Calculated properties

Calculations on CH3O* → HCHO* + H* on Hf/N-terminated HfN(100) with optB88-vdW//rev-vdW-DF2 (remark: the same calculation in rev-vdW-DF2 missed its lab check) yield an activation barrier from the adsorbed reactant of 1.39 eV.

Calculations on N substituting for O near the a-HfO2/a-InGa3Zn2O8 interface (1.9 Å into the amorphous HfO2 from interface 1, at a site bonded to 3 Hf + 1 Zn) with hybrid DFT (HSE06) (remark: one site in one model; one charge is only metastable; includes a wider rearrangement of the stack; not converged with the cell's size; this method missed its lab check) yield a transition level above valence band of amorphous HfO2 (+3/+2) of 2.81 eV and a transition level below conduction band of amorphous HfO2 (+3/+2) of 2.74 eV.